{"formula": "ScRh4CuIn2", "sg": "No. 123", "xc": "r²SCAN", "volume [Å^3/atom]": 15.4}
{"formula": "CaGeSe2", "sg": "No. 11", "xc": "r²SCAN+rVV10", "electric field gradient (EFG) Vzz at calcium nuclei [×10²¹ V/m²]": 0.99, "asymmetry parameter of the electric field gradient at Ca": 0.46, "size of the Ca NMR quadrupolar coupling CQ [MHz]": 0.981, "Ca NQR frequency ν_NQR (highest line) [MHz]": 0.205, "electric field gradient (EFG) Vzz at germanium nuclei [×10²¹ V/m²]": 5.97, "asymmetry parameter of the electric field gradient at Ge": 0.29}